Task: estimate the MACE-MPA-0+D3(BJ) (machine-learned potential) result for BeBiO3 (beryllium bismuth oxide) (space group R3).
Answer: atomic volume 11.9 A^3/atom